First-principles data

Compound; Case; Theory; Force pulling the F back (at 6.76 fs) [eV/Å]; Force pulling the F back (at 14.83 fs) [eV/Å]; Force pulling the F back (at 23.83 fs) [eV/Å]; Force pulling the F back (at 35.83 fs) [eV/Å]; Force pulling the F back (at 49.33 fs) [eV/Å]
surface obtained by adding 1.7 HF units per nm² to clean Si(100) with p(2×2) dimer buckling; recoil ejection of F from the surface, kick along the outward normal to the F atom, which has 1 F-Si bond to the surface and is outermost, 1.18 nm² cell at 0 K, one trajectory after a recoil of 6.825 eV; r2SCAN molecular dynamics; 3.88; 2.98; 2.18; 1.09; 0.55